Compound	Space group	Case	Functional	Result
ScO	Fm-3m	-	DFT (PBEsol)	formation energy per atom -3.05 eV/atom
(101̄0)-oriented Lu₂OsAl₃ surface	P6₃/mmc, no. 194	-	r2SCAN meta-GGA	surface formation energy 1.76 J m⁻²
double perovskite Ba2MgWO6	Fm-3m	(111) surface	r2SCAN meta-GGA	surface formation energy 1.24 J m⁻²
MoSi2	Pnma	(102) surface, slab: large	r2SCAN meta-GGA	ΔE_H₂O* (r2SCAN) -0.50 eV; ΔE_NH₃* (r2SCAN) -0.99 eV; adsorption energy of H₂O relative to that of NH₃ at the r²SCAN level 0.50 eV
Ba₄CuNiTi₂O₁₂	Cm, no. 8	-	r2SCAN meta-GGA	K0 123 GPa
La₂SbN	Cmcm, no. 63	-	r2SCAN meta-GGA	formation energy per atom -1.50 eV/atom
Mg₁₅V₂O₁₈	C2/m, no. 12	ion: Cu, by: interstitial, directions: 1	r2SCAN+U (on a learned potential's structures, which DFT didn't relax again where its forces were small, with any size correction from that potential's own relaxations)	interstitial Cu migration barrier along the lowest-energy path 3.54 eV
Ni3Pt7B	Cmcm	-	r2SCAN meta-GGA	K0 227 GPa
pure-silica zeolite A (silicon(IV) oxide)	-	ion: Cu, by: interstitial, directions: 1	r2SCAN (on a learned potential's structures, which DFT didn't relax again where its forces were small, with any size correction from that potential's own relaxations)	interstitial Cu migration barrier along the lowest-energy path 1.58 eV
CaSb₃S₃Br₅	Pm, no. 6	-	HSE06 hybrid DFT	computed electronic band gap 2.56 eV
(401)-oriented In₂Ge₂S₅ surface	Pna2₁, no. 33	-	r2SCAN meta-GGA	surface formation energy 0.37 J m⁻²
(103)-oriented YbIr₂Ge₂ surface	P4/nmm, no. 129	-	r2SCAN meta-GGA	surface formation energy 1.39 J m⁻²
KNaCdTe₂	P3m1, no. 156	-	r2SCAN+rVV10	mean atomic volume 33.6 Å^3/atom
Na2ZnTiS4	I-4	-	HSE06 hybrid DFT	computed Eg (direct) 3.23 eV
GdTi₁₆Ge₁₅O₄₇N	P1, no. 1	-	r2SCAN+U+rVV10	formation energy per atom -2.47 eV/atom
PbAl₂O(BO₃)₂	R3̄c, no. 167	-	r2SCAN meta-GGA	mean atomic volume 14.2 Å^3/atom
Zr₈Si₂C₇	P3̄m1, no. 164	-	r2SCAN meta-GGA	mean atomic volume 13.8 Å^3/atom
BaCo2Al9	P6/mmm	(21-30) surface, no spin	r2SCAN meta-GGA	surface formation energy 1.50 J m⁻²
Cr₂RhPt₂	I4/mmm, no. 139	-	r2SCAN meta-GGA	magnetization M 0.00 Bohr magnetons per atom
LiSr₄BiTe₃	Pbcm, no. 57	gap: HSE06, wavelength: 589, thickness: 500	an independent-particle absorption spectrum (r2SCAN, shifted to HSE06's gap)	computed blueshift of the optical absorption onset from the electronic band gap 0.39 eV; index of refraction at 589 nm 2.92; 589 nm birefringence 0.028
L12 Pt₃Sn	-	neutral Pt vacancy, under platinum-rich conditions	r2SCAN meta-GGA	formation enthalpy 0.59 eV
(010)-oriented Cs₂MgTe₂ surface	Ibam, no. 72	-	r2SCAN meta-GGA	surface formation energy 0.12 J m⁻²
Na₂RhN	Immm, no. 71	-	r2SCAN meta-GGA	K0 61 GPa
Zn₅AlV₅O₁₈(CO₃)	P1, no. 1	spin-paired calculation	r2SCANh	computed Eg (direct) 3.43 eV; theoretical density 4.16 g/cc